{"compound": "triclinic Nb5O9", "space_group": "P-1, #2", "method": "r²SCAN", "Nb 4d orbital occupancy per atom": 3.0, "mean energy of the filled niobium 4d states measured from the Fermi level [eV]": -4.82, "O 2p orbital occupancy per atom": 4.9, "mean energy of the filled oxygen 2p states measured from the Fermi level [eV]": -6.16}
{"compound": "rhombohedral Ba8RhAs3I4", "space_group": "R-3m, #166", "method": "r2SCAN+rVV10", "mean atoms-in-molecules (AIM) basin volume for Ba [Å3]": 30.3, "mean atoms-in-molecules (AIM) basin volume for Rh [Å3]": 41.4, "mean atoms-in-molecules (AIM) basin volume for As [Å3]": 46.5, "mean atoms-in-molecules (AIM) basin volume for I [Å3]": 54.7}
{"compound": "Cs3Ag2UBr9", "space_group": "P-3m1", "method": "HSE06", "calculated smallest direct gap [eV]": 1.87}
{"compound": "cubic Fr2TlAuCl6", "space_group": "Fm-3m, #225", "method": "r2SCAN+rVV10", "absorption cross section per unit volume of a small sphere in water from 400 to 700 nm [μm²/μm³]": 20, "absorption cross section per unit volume of a small sphere in water from 700 to 1350 nm [μm²/μm³]": 17}
{"compound": "orthorhombic La5CoSb2", "space_group": "Pbam, #55", "method": "r2SCAN+rVV10", "ε2^inter(3 eV)": 11, "ε2^inter(5 eV)": 8.1}
{"compound": "monoclinic Ir4Sn3Si", "space_group": "Pm, #6", "method": "r²SCAN", "reflectivity (450 nm) [%]": 48, "reflectivity (550 nm) [%]": 50, "reflectivity (633 nm) [%]": 54, "reflectivity (650 nm) [%]": 55}
{"compound": "orthorhombic Ba7Al4Ge9", "space_group": "Fmm2, #42", "method": "r²SCAN", "elastic constant C11 [GPa]": 79.0, "elastic constant C12 [GPa]": 23.3, "elastic constant C13 [GPa]": 22.3, "elastic constant C22 [GPa]": 87.5, "elastic constant C23 [GPa]": 20.3, "elastic constant C33 [GPa]": 73.1}
{"compound": "trigonal KTlCdCl6", "space_group": "P312, #149", "method": "r2SCAN+rVV10", "mean atoms-in-molecules (AIM) basin volume for K [Å3]": 21.6, "mean atoms-in-molecules (AIM) basin volume for Tl [Å3]": 17.6, "mean atoms-in-molecules (AIM) basin volume for Cd [Å3]": 15.8, "mean atoms-in-molecules (AIM) basin volume for Cl [Å3]": 33.5}
{"compound": "monoclinic NiCu2Ga8", "space_group": "C2/m, #12", "method": "r²SCAN", "average net Bader charge per Ni atom [e]": -0.56, "average net Bader charge per Cu atom [e]": -0.35, "average net Bader charge per Ga atom [e]": 0.16}
{"compound": "tetragonal ReOF3", "space_group": "P4_2/mnm, #136", "method": "r2SCAN+rVV10", "reflectance dip wavelength [nm]": 470, "reflectance R(λ_dip) [%]": 13}
{"compound": "triclinic C14H13ClN2PdS", "space_group": "P-1, #2", "method": "r2SCAN+rVV10 shifted to the HSE06 gap", "calculated energy difference ΔE (absorption onset minus band gap) [eV]": 0.05, "photon energy at which the direct absorption coefficient reaches 10 μm⁻¹ [eV]": 2.53, "direct-transition absorption coefficient α(589 nm) [per μm]": 0.00, "theoretical maximum power conversion efficiency of a 0.5 μm thick solar cell from direct absorption [%]": 15.0}
{"compound": "orthorhombic In2SnS4", "space_group": "Cmcm, #63", "method": "r²SCAN", "mean atomic volume [A^3/atom]": 22.3}
{"compound": "AcMnAsO6", "space_group": "P312", "method": "r2SCAN+U", "ΔEf [eV/atom]": -2.40}
{"compound": "hexagonal Sc3Ru2RhSn3", "space_group": "P-62m, #189", "method": "r²SCAN", "ΔEf [eV/atom]": -0.67}
{"compound": "hexagonal SrPd6As4", "space_group": "P-6m2, #187", "method": "r²SCAN", "ε2^inter(3 eV)": 11, "ε2^inter(5 eV)": 7.1}
{"compound": "TlAgUSe3", "space_group": "Cmcm", "method": "r2SCAN+rVV10", "maximum sphere-projected spin moment [Bohr magnetons]": 2.01, "energy by which the best altermagnetic configuration is favored over the best non-altermagnetic one [meV per magnetic atom]": -24}
{"compound": "monoclinic Y2HfTaN4", "space_group": "P2/m, #10", "method": "r²SCAN", "remark": "metallic, and in good metals electrons carry most of the heat", "bulk-to-shear modulus ratio": 1.47, "longitudinal wave speed cL [km/s]": 6.78, "transverse speed of sound [km/s]": 4.05, "average elastic wave velocity vm [km/s]": 4.48, "θ_Debye [K]": 575, "minimum lattice thermal conductivity [W/m·K]": 1.5}
{"compound": "rhombohedral LiInSn2Br6", "space_group": "R3, #146", "method": "HSE06", "calculated energy band gap [eV]": 2.35}
{"compound": "tetragonal KNb4O5F", "space_group": "P4/mmm, #123", "method": "r²SCAN", "ε2^inter(0.5 eV)": 5.1, "ε2^inter(0.75 eV)": 3.5, "ε2^inter(1 eV)": 2.7, "ε2^inter(1.25 eV)": 3.3, "ε2^inter(1.5 eV)": 7.8, "ε2^inter(2 eV)": 13}
{"compound": "triclinic K2MnSi4O10", "space_group": "P-1, #2", "method": "r2SCAN+U", "Vzz at the Mn nucleus [×10²¹ V/m²]": -5.11, "Mn-site field-gradient asymmetry parameter": 0.53, "Mn quadrupolar coupling magnitude [MHz]": 40.8, "highest Mn NQR frequency [MHz]": 11.7}
{"compound": "orthorhombic YPtCu", "space_group": "Cmcm, #63", "method": "r²SCAN", "L* (CIELAB colour)": 75, "color coordinate a*": 2, "CIE 1976 b* coordinate": 1, "chroma C*": 2}
{"compound": "rhombohedral La3Rh7Cu2", "space_group": "R-3m, #166", "method": "r²SCAN", "absorption cross section per unit volume of a small sphere in water from 400 to 700 nm [μm²/μm³]": 13, "absorption cross section per unit volume of a small sphere in water from 700 to 1350 nm [μm²/μm³]": 3.5}
{"compound": "tetragonal Ba5Au2O8", "space_group": "I4/mmm, #139", "method": "r²SCAN", "elastic constant C11 [GPa]": 131, "elastic constant C12 [GPa]": 104, "elastic constant C13 [GPa]": 43.6, "elastic constant C33 [GPa]": 161, "elastic constant C44 [GPa]": 29.8, "elastic constant C66 [GPa]": 63.3}
{"compound": "monoclinic Ag5SbO4", "space_group": "C2/m, #12", "method": "r²SCAN", "calculated SOC-corrected band gap [eV]": 0.00}
{"compound": "Ca2In4Bi3", "space_group": "C2/m", "method": "r2SCAN+rVV10", "unscreened free-carrier plasma energy ħω_p [eV]": 4.37, "smallest principal value of unscreened ħω_p [eV]": 3.60, "energy of the lowest plasmon mode [eV]": 12.02, "plasmonic quality factor −ε1/ε2 at 633 nm": 0.55, "solar absorptivity of the opaque material [%]": 27, "daylight transmission at 10 nm thickness [%]": 16}
{"compound": "tetragonal La2TiPt3Ge4", "space_group": "P-4m2, #115", "method": "r²SCAN", "shortest Pt–Ge bond length [angstrom]": 2.51, "shortest Ti–Ge bond length [angstrom]": 2.61, "shortest La–Pt bond length [angstrom]": 3.29}
{"compound": "tetragonal TaNbIr6", "space_group": "P4/mmm, #123", "method": "r²SCAN", "rigidity modulus [GPa]": 228, "elastic modulus (E) [GPa]": 560, "Poisson's ratio": 0.23, "density [g/cm3]": 20, "bulk modulus (K) [GPa]": 346, "AU": 0.24}
{"compound": "triclinic C8H14F2O5", "space_group": "P-1, #2", "method": "r2SCAN+rVV10", "mean atoms-in-molecules (AIM) basin volume for C [Å3]": 6.4, "mean atoms-in-molecules (AIM) basin volume for H [Å3]": 5.5, "mean atoms-in-molecules (AIM) basin volume for O [Å3]": 14.6, "mean atoms-in-molecules (AIM) basin volume for F [Å3]": 15.5}
{"compound": "orthorhombic SrZnIn3", "space_group": "Cmcm, #63", "method": "r²SCAN", "mean atomic volume [A^3/atom]": 26.0}
{"compound": "monoclinic GdAlCl6", "space_group": "C2, #5", "method": "r2SCAN+rVV10", "m* of holes at 18° from the normal to (001) [mₑ]": 1.4, "mh* (18° from a) [mₑ]": 7.4, "effective mass of holes in the b direction [mₑ]": 15}
{"compound": "rhombohedral CrAu4Zn3", "space_group": "R-3m, #166", "method": "r²SCAN", "product of resistivity and electron mean free path along the least favourable axis [×10⁻¹⁶ Ω m²]": 20.4}
{"compound": "trigonal Sr2MgAg6", "space_group": "P-3m1, #164", "method": "r²SCAN", "real part of the dielectric function at 633 nm": -16, "ε2 at 633 nm": 9.2}